Computed values

compound	system	method	remark	O K-edge onset energy (σ = 0.25 Mb) [eV]	absorption-weighted mean photon energy ⟨E⟩ at the O K edge from 528 to 548 eV [eV]	photon energy of the 1st of 4 absorption maxima at the oxygen K edge [eV]	energy of the 2nd of 4 peaks in the O K-edge XANES [eV]	energy position of peak 3 of 4 in the O K-edge absorption spectrum [eV]	O K-edge XAS peak position (4th of 4 peaks) [eV]
non-crystalline InGaZnO<sub>4</sub> formed by cooling at 270 kelvin per picosecond	O atom (neighbours Zn at 1.91 Å (which has 4 O), Zn at 1.95 Å (3 O), Zn at 2.05 Å (4 O), In at 2.23 Å (5 O); 2.68 Å from the defect) at an O vacancy (charge 0; the missing O was bonded to 2 In, 1 Ga and 1 Zn; nearest metals Ga at 1.6 Å, In at 1.9 Å, Zn at 2.0 Å, In at 2.3 Å and In at 3.6 Å), broadened by 1 eV, energy scale aligned to the experimental peak of ZnO	LAK with a full core hole on r2SCAN geometries	such values missed their lab check; a learned potential made the glass	531.96	538.32	534.4	537.5	541.2	546.4